Computed values

With r2SCAN meta-GGA, we obtain for AsSc$_2$Sn (Cmcm) a 11 component of the elastic stiffness tensor in Voigt notation of 131 GPa, a 12 component of the elastic stiffness tensor in Voigt notation of 40.4 GPa, a 13 component of the elastic stiffness tensor in Voigt notation of 69.7 GPa, a 22 component of the elastic stiffness tensor in Voigt notation of 175 GPa, a 23 component of the elastic stiffness tensor in Voigt notation of 29.8 GPa and a 33 component of the elastic stiffness tensor in Voigt notation of 141 GPa. With r2SCAN meta-GGA, we obtain for CoIr$_5$Mo$_2$ (Amm2) a 11 component of the elastic stiffness tensor in Voigt notation of 618 GPa, a 12 component of the elastic stiffness tensor in Voigt notation of 182 GPa, a 13 component of the elastic stiffness tensor in Voigt notation of 212 GPa, a 22 component of the elastic stiffness tensor in Voigt notation of 626 GPa, a 23 component of the elastic stiffness tensor in Voigt notation of 192 GPa and a 33 component of the elastic stiffness tensor in Voigt notation of 580 GPa. With r2SCAN meta-GGA, we obtain for O$_{12}$Sr$_4$TiZr$_3$ (P$\bar{1}$) a 24 component of the elastic stiffness tensor in Voigt notation of 7.2 GPa, a 25 component of the elastic stiffness tensor in Voigt notation of 1.3 GPa, a 26 component of the elastic stiffness tensor in Voigt notation of -1.8 GPa, a 34 component of the elastic stiffness tensor in Voigt notation of 7.8 GPa, a 35 component of the elastic stiffness tensor in Voigt notation of -1.0 GPa and a 36 component of the elastic stiffness tensor in Voigt notation of 4.2 GPa. Calculations on Ba3AsP (P21/c) with r²SCAN+rVV10 yield a 11 component of the elastic stiffness tensor in Voigt notation of 63.1 GPa, a 12 component of the elastic stiffness tensor in Voigt notation of 22.4 GPa, a 13 component of the elastic stiffness tensor in Voigt notation of 23.4 GPa, a 22 component of the elastic stiffness tensor in Voigt notation of 50.6 GPa, a 23 component of the elastic stiffness tensor in Voigt notation of 13.3 GPa and a 33 component of the elastic stiffness tensor in Voigt notation of 46.4 GPa. Calculations on GeO$_3$Zn (Amm2) with r2SCAN meta-GGA yield a 44 component of the elastic stiffness tensor in Voigt notation of 17.5 GPa, a 55 component of the elastic stiffness tensor in Voigt notation of 39.7 GPa and a 66 component of the elastic stiffness tensor in Voigt notation of 31.9 GPa. With r²SCAN+rVV10, we obtain for C$_{18}$H$_{16}$O$_4$S$_2$ (P$\bar{1}$) a 44 component of the elastic stiffness tensor in Voigt notation of 7.0 GPa, a 55 component of the elastic stiffness tensor in Voigt notation of 13.6 GPa, a 66 component of the elastic stiffness tensor in Voigt notation of 5.8 GPa, a 14 component of the elastic stiffness tensor in Voigt notation of -1.4 GPa, a 15 component of the elastic stiffness tensor in Voigt notation of 5.9 GPa and a 16 component of the elastic stiffness tensor in Voigt notation of -2.0 GPa. With r2SCAN meta-GGA, we obtain for B$_3$O$_6$Sb (C2) a 46 component of the elastic stiffness tensor in Voigt notation of -4.1 GPa. With r2SCAN meta-GGA, we obtain for Mn2CrSe3S (Cm) a 11 component of the elastic stiffness tensor in Voigt notation of 94.3 GPa, a 12 component of the elastic stiffness tensor in Voigt notation of 39.7 GPa, a 13 component of the elastic stiffness tensor in Voigt notation of 36.0 GPa, a 22 component of the elastic stiffness tensor in Voigt notation of 104 GPa, a 23 component of the elastic stiffness tensor in Voigt notation of 38.2 GPa and a 33 component of the elastic stiffness tensor in Voigt notation of 101 GPa.